- GaN, As at the N position complexed with a N vacancy defect, net charge +3 e: r2SCAN meta-GGA q_Bader(Ga) for one atom 1.7 Å from the defect center 1.23 e, q_Bader(Ga) for one atom 2.5 Å from the defect center 1.47 e, mean Bader charge on 2 Ga atoms at 2.8 Å from the defect centre 1.50 e, q_Bader(N) for one atom 2.9 Å from the defect center -1.58 e, mean Bader charge on 2 Ga atoms at 3.4 Å from the defect centre 1.44 e, mean Bader charge on 2 N atoms at 3.5 Å from the defect centre -1.58 e